DFT results

[r²SCAN] fluorinated (001) surface of monoclinic HfO2 with 7.6 bridging F per nm², recoil ejection of O from the surface, recoil of an O lying 0.21 Å below the topmost atom (2 O-Hf bonds to the surface) at 25° to the outward normal, random open azimuth, 1.06 nm² supercell at 0 K (remark: not checked against measurements): single-point removal energy of neutral O with no geometry optimization = 9.79 eV